{"compound": "hexagonal MnPtAl", "space_group": "P63/mmc", "method": "PBE", "magnetic moment per atom [Bohr magnetons per atom]": 0.00}
{"compound": "triclinic Li2Fe4O7", "space_group": "P-1", "method": "r2SCAN+U", "magnetic moment per atom [Bohr magnetons per atom]": 0.00}
{"compound": "monoclinic La2MgVO6", "space_group": "P21/c", "method": "r2SCAN+U", "magnetic moment per atom [Bohr magnetons per atom]": 0.00}
{"compound": "Tl2Te", "space_group": "Fm-3m", "method": "r2SCAN+rVV10", "magnetic moment per atom [Bohr magnetons per atom]": 0.00}
{"compound": "hexagonal calcium peroxide", "space_group": "P63/mmc", "method": "r2SCAN", "magnetic moment per atom [Bohr magnetons per atom]": 0.00}
{"compound": "rhombohedral Mn3Rh4Te", "space_group": "R-3m", "method": "r2SCAN", "magnetic moment per atom [Bohr magnetons per atom]": 1.88}
{"compound": "tetragonal C8H20NCl5", "space_group": "P-42m", "method": "r2SCAN+D4", "magnetic moment per atom [Bohr magnetons per atom]": 0.00}
{"compound": "orthorhombic ZrSb", "space_group": "Cmcm", "method": "r2SCAN", "magnetic moment per atom [Bohr magnetons per atom]": 0.06}
{"compound": "tetragonal EuYN2", "space_group": "P4/nmm", "method": "r2SCAN", "magnetic moment per atom [Bohr magnetons per atom]": 1.50}
{"compound": "ZnInGaTe4", "space_group": "I-4", "method": "HSE06", "magnetic moment per atom [Bohr magnetons per atom]": 0.00}
{"compound": "NbIrSi", "space_group": "F-43m", "method": "r2SCAN", "magnetic moment per atom [Bohr magnetons per atom]": 0.00}
{"compound": "cubic In2SnCl6", "space_group": "Fm-3m", "method": "HSEsol", "magnetic moment per atom [Bohr magnetons per atom]": 0.00}
{"compound": "Li2CoI2Cl2", "space_group": "Cmmm", "method": "r2SCAN+rVV10", "magnetic moment per atom [Bohr magnetons per atom]": 0.00}
{"compound": "HgTe", "space_group": "P4/mcc", "method": "r2SCAN", "magnetic moment per atom [Bohr magnetons per atom]": 0.00}
{"compound": "EuCo2Al9", "space_group": "P6/mmm", "method": "r2SCAN", "magnetic moment per atom [Bohr magnetons per atom]": 0.58}
{"compound": "hexagonal LaHCl2", "space_group": "P63/mmc", "method": "r2SCAN+rVV10", "magnetic moment per atom [Bohr magnetons per atom]": 0.00}
{"compound": "tetragonal CaCo2As2", "space_group": "I4/mmm", "method": "r2SCAN", "magnetic moment per atom [Bohr magnetons per atom]": 0.33}
{"compound": "monoclinic LuSbF6", "space_group": "Cm", "method": "PBE0", "magnetic moment per atom [Bohr magnetons per atom]": 0.00}
{"compound": "monoclinic RbNa3PbO3", "space_group": "P21", "method": "r2SCAN", "magnetic moment per atom [Bohr magnetons per atom]": 0.00}
{"compound": "orthorhombic Hf3Ir3Ge2", "space_group": "Cmcm", "method": "r2SCAN", "magnetic moment per atom [Bohr magnetons per atom]": 0.00}
{"compound": "orthorhombic Li2TaN2F", "space_group": "Pmmn", "method": "r2SCAN", "magnetic moment per atom [Bohr magnetons per atom]": 0.00}
{"compound": "monoclinic lanthanum vanadite", "space_group": "C2/c", "method": "r2SCAN+U+rVV10", "magnetic moment per atom [Bohr magnetons per atom]": 0.00}
{"compound": "orthorhombic CsRbAgIBr2", "space_group": "Pnma", "method": "HSEsol", "magnetic moment per atom [Bohr magnetons per atom]": 0.00}
{"compound": "monoclinic Gd3ONSe2", "space_group": "C2/m", "method": "r2SCAN", "magnetic moment per atom [Bohr magnetons per atom]": 0.00}